Simulation summary

v2-sregTM predicts that ScCoBC (Pmm2) has a density of states within about 0.4 eV of the Fermi level of 0.542 states/eV per atom.
BEEF-vdW predicts that BaFeCoP$_{2}$ (C2, #5) has a density of states within about 0.4 eV of the Fermi level of 0.570 states/eV per atom.